compound	symmetry	case	method	result
MoTaN	P4/nmm	cadmium incorporated on the molybdenum sublattice, 1 in 8	PET-OMat-S (machine-learned potential)	substitution energy E_sub 2.84 eV
CaNaP	F-43m	(110) face, 14.2 Å film	sX-LDA	computed band gap 1.44 eV